DFT results

When O substituting for N in δ-WN (P-6m2) (under +0.8% of biaxial strain in the (0001) plane, 25% O) is calculated with LAK, the average DOS within approximately ±0.4 eV of the Fermi level is 0.421 states/eV per atom.
We ran optB86b-vdW on B1 HfC and found that its average DOS within approximately ±0.4 eV of the Fermi level is 0.144 states/eV per atom.
When a Mg-on-Fe substitution in HFeSe2 (Pnnm) (under +0.8% of biaxial strain in the (001) plane (on the ordered crystal's own axes), 25% Mg) is calculated with DFT (PBEsol) (remark: doubtful: the average over energy may be far from the value at the Fermi level itself, and can even change the other way), the average DOS within approximately ±0.4 eV of the Fermi level is 0.542 states/eV per atom and the spin polarization P close to the Fermi level is -36.83 %.
When a Hg-on-Au substitution in Li2AuCd (Fm-3m) (25% Hg) is calculated with r²SCAN+D3(BJ) (remark: doubtful), the average DOS within approximately ±0.4 eV of the Fermi level is 0.317 states/eV per atom.
We ran revPBE on a neutral vacancy on the Mo sublattice (site 2 of 2) in delta-MoN (P6_3mc) (32-atom cell) and found that its average DOS within approximately ±0.4 eV of the Fermi level is 0.437 states/eV per atom.
We ran DFT (PBEsol) on NiAs-type PtBi and found that its average DOS within approximately ±0.4 eV of the Fermi level is 0.460 states/eV per atom.
When an Ag-on-In substitution in Sr2Pd2In (P-1) (1 in 6) is calculated with r2SCAN meta-GGA, the average DOS within approximately ±0.4 eV of the Fermi level is 0.440 states/eV per atom.
We ran optB88-vdW on a Pt-on-Ni substitution in Ni2B (I4/mcm) (1 in 16) and found that its average DOS within approximately ±0.4 eV of the Fermi level is 0.636 states/eV per atom.
When Ti2Cu12AlNi (Fmm2) is calculated with r2SCAN meta-GGA, the average DOS within approximately ±0.4 eV of the Fermi level is 0.554 states/eV per atom and the enthalpy of mixing ΔH_mix from the Pmm2 end members TiCu6Al and TiCu6Ni is 1.796 meV/atom.
We ran DFT (PBEsol) on Ag substituting for Cu in fluorite-type Al2Cu (Fm-3m) (1 in 8) and found that its average DOS within approximately ±0.4 eV of the Fermi level is 0.273 states/eV per atom.
When Br substituting for Te (site 3 of 3) in Ti4S2Se3Te3 (P3m1) (1 in 9) is calculated with DFT-LDA, the average DOS within approximately ±0.4 eV of the Fermi level is 0.652 states/eV per atom.
We ran DFT (PBEsol) on Pd5PtGe3 (Amm2) and found that its average DOS within approximately ±0.4 eV of the Fermi level is 0.243 states/eV per atom.